[DFT-r2SCAN] tetragonal NaBaCdSb in P4_2/mmc: relative energy vs. F-43m ordering = 106.4 meV/atom
[SOGGA] tetragonal HfFeRhIn in P4_2/mmc (remark: doubtful: it includes the strain energy of another functional's geometry): relative energy vs. F-43m ordering = -0.992 meV/atom
[HSE12s] rhombohedral SnSiO4 in R3m (remark: doubtful: it includes the strain energy of another functional's geometry): relative energy vs. F-43m ordering = 9.401 meV/atom
[MACE-MPA-0 (machine-learned potential)] tetragonal MgScRhPt in P4/nmm: relative energy vs. F-43m ordering = 1.458 meV/atom
[MACE-MPA-0 (machine-learned potential)] tetragonal MgMnCoPt in P4_2/mmc: relative energy vs. F-43m ordering = 24.16 meV/atom
[LDA (VWN)] tetragonal TaCoSi in P-42m (remark: doubtful: it includes the strain energy of another functional's geometry): relative energy vs. F-43m ordering = 349.9 meV/atom
[DFT-r2SCAN] tetragonal AgSnBi in P4/nmm (remark: doubtful): relative energy vs. F-43m ordering = -7.943 meV/atom
[DFT (LDA)] cubic HfCoPdIn in P-43m (remark: doubtful: it includes the strain energy of another functional's geometry): relative energy vs. F-43m ordering = -37.04 meV/atom
[N12] tetragonal CsTlRuBr6 in P4/nmm (remark: doubtful: it includes the strain energy of another functional's geometry): relative energy vs. F-43m ordering = -7.357 meV/atom
[DFT-r2SCAN] tetragonal ZrRuFeSn in P4/nmm: relative energy vs. F-43m ordering = -8.060 meV/atom
[DFT-HSE06] MgScCuZn in P-43m (remark: doubtful: it includes the strain energy of another functional's geometry): relative energy vs. F-43m ordering = 52.42 meV/atom
[DFT-HSE06] tetragonal RuFeCoGa in P-42m (remark: doubtful: it includes the strain energy of another functional's geometry): relative energy vs. F-43m ordering = -23.05 meV/atom